| crystal | symmetry | theory | bulk modulus B$_{0}$ [GPa] |
|---|---|---|---|
| tetragonal K$_{2}$Pd$_{3}$Ge$_{3}$ | P4/nmm | r2SCAN+rVV10 | 42 |
| Ta2WAgP2S2 | P-6m2 | DFT-PBEsol | 153 |
| Na7Bi2Nb5O21 | R3 | DFT-r2SCAN | 79 |
| monoclinic Ra$_{5}$N$_{3}$ | C2/m | r2SCAN+rVV10 | 19 |